Compound & Case & Theory & Remark & Conduction band minimum below the vacuum level [eV] \\
\hline
SnPbI$_6$ & sheet, biaxially strained in plane by +2.4% & DFT-PBEsol & - & 5.25 \\
WMoS2Se2 & sheet & DFT-PBE & doubtful & 3.70 \\